Compound & Case & Functional & Remark & s-projected atomic spin population (PAW sphere) [electrons] & on-site p spin magnetisation within the PAW radius [electrons] & d-orbital spin population in the atom's PAW sphere [electrons] \\
\hline
InGaZnO$_4$ in the amorphous state & In atom (neighbours O at 2.08, 2.12, 2.14 and 2.20 Å; nearest metal Ga at 3.01 Å; 5.13 Å from the defect) with the most spin in its sphere at an O vacancy holding one H (charge 0; as H on metal; the missing O was bonded to 2 Ga and 2 Zn; nearest metals Zn at 1.7 Å, Zn at 2.0 Å, Ga at 2.2 Å, Ga at 2.4 Å and Zn at 3.4 Å) & HSE06 on r2SCAN geometries & a learned potential made the glass; this form is never the stable one in HSE06 & 0.054 & 0.068 & 0.017 \\